Task: estimate the optB86b-vdW result for Zr3V3C in Fd-3m.
Answer: electronic density of states near the Fermi level (within about 0.4 eV) 1.277 states/eV per atom